DFT results

Within r2SCAN+rVV10, the (100) surface of TlHfSe2Cl in P21/m (8.2 Å film) is found to have a calculated band gap of 1.9 eV.
Within HSE06 hybrid DFT, the (110) surface plane of Sr<sub>3</sub>Al<sub>2</sub>Ge<sub>4</sub> in C2/m (film 15.8 angstroms in thickness) is found to have a calculated band gap of 0.0 eV.
NbWS2Se2 in C2/m was studied in HSE06+D3(BJ), where its calculated band gap equals 0.0 eV.
Measurements on bulk CdS (wurtzite, zincblende) find a band gap of 2.42 eV (300 K, direct). Within GW (G0W0@r2SCAN), the (100) surface plane of CdS in P4<sub>2</sub>/mnm (film 10.6 angstroms in thickness) is found to have a calculated band gap of 3.1 eV.